r2SCAN predicts that LaNi₄Zn₈ (space group I4/mmm) has a width of hyperbolic range of 0.00 eV and a mean interband ε2 from 800 to 2500 nm of 34.
r2SCAN gives Ba₂Ir₂InSn₃ (space group Cm) a resistivity times mean free path along worst axis of 30.3 ×10⁻¹⁶ Ω m².